We ran hybrid DFT (HSE06) on a Tm_{Hg} center in Ag2GeHgS4 [Pc, no. 7] (remark: 4f levels left out) and found that its donor level (0/+1) above Ev is 1.52 eV and its donor level (0/+1) below Ec is 0.01 eV. When a N_{O} center in As2CaO6 [P-31m, no. 162] is calculated with hybrid DFT (HSE06), the donor level (0/+1) above Ev is 1.13 eV, the donor level (0/+1) below Ec is 4.58 eV, the acceptor level (−1/0) above Ev is 3.12 eV and the acceptor level (−1/0) below Ec is 2.59 eV. We ran DD-RSH-CAM on a V_{O} center in ilmenite-type zinc metagermanate (remark: further charges may be stable) and found that its transition level (0/+2) above Ev is 4.35 eV and its transition level (0/+2) below Ec is 1.49 eV. When a Ho_{Ba} center in Ba2NH (barium nitride hydride) [R-3m, no. 166] is calculated with hybrid DFT (HSE06) (remark: further charges may be stable; 4f levels left out), the donor level (0/+1) above Ev is 1.98 eV and the donor level (0/+1) below Ec is 0.00 eV. When V_{Si}-V_{Ge} in zincblende Si0.5Ge0.5 [F-43m, no. 216] (alloy in an ordered configuration) is calculated with hybrid DFT (HSE06) (remark: v_Ge–v_Si can rearrange into a lower defect), the double acceptor level (−2/−1) above Ev is 0.67 eV, the double acceptor level (−2/−1) below Ec is 0.43 eV, the triple acceptor level (−3/−2) above Ev is 1.04 eV and the triple acceptor level (−3/−2) below Ec is 0.06 eV. When a Sb_{In} center in ordered In0.5Al0.5Sb [I-42d, no. 122] is calculated with r2SCAN+rVV10 with HSE06 band edges (remark: further charges may be stable), the double donor level (+1/+2) above Ev is 0.24 eV, the double donor level (+1/+2) below Ec is 1.08 eV, the donor level (0/+1) above Ev is 0.66 eV and the donor level (0/+1) below Ec is 0.67 eV. When a H_{i} center in FMoO4Tm [C2/m, no. 12] is calculated with r2SCAN with HSE06 band edges (remark: 4f levels left out), the donor level (0/+1) above Ev is 3.91 eV, the donor level (0/+1) below Ec is 1.31 eV, the acceptor level (−1/0) above Ev is 4.73 eV and the acceptor level (−1/0) below Ec is 0.48 eV. We ran hybrid DFT (HSE06) on Dy at the Sn position in tetragonal Be2SnGeAs4 [I-4] (remark: 4f levels left out) and found that its acceptor level (−1/0) above Ev is 0.03 eV and its acceptor level (−1/0) below Ec is 1.28 eV. We ran hybrid DFT (HSE06) on an O_{P} center in ordered InAs0.25P0.75 [Amm2, no. 38] (4d site at (0, 0.25, 0.62)) and found that its donor level (0/+1) above Ev is 0.98 eV and its donor level (0/+1) below Ec is 0.12 eV. We ran hybrid DFT (HSE06) on interstitial Li in rutile TiO2 [P42/mnm] (remark: further charges may be stable) and found that its donor level (0/+1) above Ev is 3.16 eV and its donor level (0/+1) below Ec is 0.24 eV. When a Co_{Ta} center in gamma-tantalum oxynitride (4i Wyckoff site with reduced coordinates (0.19, 0, 0.8)) is calculated with hybrid DFT (HSE06), the triple acceptor level (−3/−2) above Ev is 1.42 eV and the triple acceptor level (−3/−2) below Ec is 1.96 eV. We ran r2SCAN with HSE06 band edges on a La_{Sr} center in strontium calcium oxide Sr2CaO3 [P-3m1, no. 164] and found that its donor level (0/+1) above Ev is 4.84 eV and its donor level (0/+1) below Ec is 0.03 eV.